Calculated properties

rhombohedral NiCoMn2Sb2 (space group R3m) was studied in DFT-PBE, where its formation energy equals -0.16 eV per atom.

trigonal ordered MoS0.5Se1.5 (space group P-3m1) (P-3m1 ordering, 20% unlike pairs) was studied in MS2 (remark: doubtful: it includes the strain energy of another functional's geometry), where its formation energy equals -0.73 eV per atom.

monoclinic MoTiN2 (space group C2/m) was studied in DFT (r2SCAN), where its formation energy equals -1.12 eV per atom.

rhombohedral Sc2PbB2S7 (space group R32) was studied in DFT (r2SCAN), where its formation energy equals -1.01 eV per atom.

orthorhombic Sn2CaBaO6 (space group Amm2) was studied in MACE-MPA-0 (machine-learned potential), where its formation energy equals -2.29 eV per atom.

Within PET-OMAD-S (machine-learned potential), trigonal TaTi (space group P-3m1) is found to have a formation energy of 0.13 eV per atom.

cubic InNi2Ag (space group F-43m) was studied in DFT-PBEsol, where its formation energy equals 0.09 eV per atom.

Within DFT-PBEsol, cubic In4P3N (space group P-43m) is found to have a formation energy of -0.06 eV per atom.

Within DFT (r2SCAN), Ba2ScSbO6 (space group P4/mmm) is found to have a formation energy of -2.87 eV per atom.

Within DFT-PBEsol, zinc-blende GaBi (space group F-43m) is found to have a formation energy of 0.05 eV per atom.

Pb3SnTe4 (space group P4/mmm) was studied in DFT (LDA), where its formation energy equals -0.34 eV per atom.

Within MACE-MPA-0 (machine-learned potential), cubic ordered FeHg0.5Cd0.5 (space group Fm-3m) (remark: not the ground state) is found to have a formation energy of 0.48 eV per atom.

CdSn3O4 (space group Cm) was studied in DFT (LDA) (remark: doubtful: it includes the strain energy of another functional's geometry), where its formation energy equals -1.31 eV per atom.

Within MACE-MPA-0 (machine-learned potential), SnHf5N8 (space group R-3m) is found to have a formation energy of -1.32 eV per atom.

Within DFT-PBEsol, monoclinic Al2GaBAs4 (space group Cm) is found to have a formation energy of -0.15 eV per atom.

alpha-BiI (C2/m starting geometry (form 2)) was studied in AM05 (remark: doubtful: it includes the strain energy of another functional's geometry), where its formation energy equals -0.43 eV per atom.

BaCaYBiO6 (space group F-43m) was studied in DFT-PBE, where its formation energy equals -2.31 eV per atom.

monoclinic PtTaTe4 (space group P2/m) was studied in DFT (LDA) (remark: doubtful: it includes the strain energy of another functional's geometry), where its formation energy equals -0.23 eV per atom.

Within RPBE, δ-LiV2O5 (space group Cmcm) (remark: doubtful: it includes the strain energy of another functional's geometry) is found to have a formation energy of -2.13 eV per atom.

Within DFT-PBEsol, TaTi2Co8Ni (space group Pmm2) (remark: doubtful: it includes the strain energy of another functional's geometry) is found to have a formation energy of -0.28 eV per atom.

tetragonal ordered Sr0.5Ca0.5F2 (space group P4/nmm) was studied in DFT-PBE (remark: doubtful: it includes the strain energy of another functional's geometry), where its formation energy equals -3.91 eV per atom.

Within PET-MAD-S 1.6 (machine-learned potential), CsRbGe2Cl6 (space group Pm) is found to have a formation energy of -1.53 eV per atom.

Within DFT (r2SCAN), monoclinic W2TaSi6 (space group C2/m) is found to have a formation energy of -0.33 eV per atom.

Within DFT (LDA), trigonal SnVSe4 (space group P-3m1) (remark: doubtful: it includes the strain energy of another functional's geometry) is found to have a formation energy of -0.42 eV per atom.

VSnS4 (space group P-3m1) was studied in DFT (r2SCAN) (remark: doubtful: it includes the strain energy of another functional's geometry), where its formation energy equals -0.68 eV per atom.

tetragonal GeZrTi2O8 (space group I-4m2) was studied in AM05 (remark: doubtful: it includes the strain energy of another functional's geometry), where its formation energy equals -2.49 eV per atom.

PbHg2I6 (space group R3m) was studied in PBE+D3(BJ), where its formation energy equals -0.65 eV per atom.

Within MS2, orthorhombic TaW2TiSi4 (space group Pmm2) (remark: doubtful: it includes the strain energy of another functional's geometry) is found to have a formation energy of -0.11 eV per atom.

SnWO5 (space group Pmn21) was studied in TPSS (remark: doubtful: it includes the strain energy of another functional's geometry), where its formation energy equals -1.78 eV per atom.

monoclinic ZnCa2Ge3H2 (space group Pm) was studied in DFT-PBE, where its formation energy equals -0.35 eV per atom.

orthorhombic ordered PbS0.375Se0.625 (space group Pmm2) was studied in DFT (r2SCAN), where its formation energy equals -0.67 eV per atom.

tetragonal TaBiPb2O6 (space group I4/m) was studied in DFT-PBEsol, where its formation energy equals -1.83 eV per atom.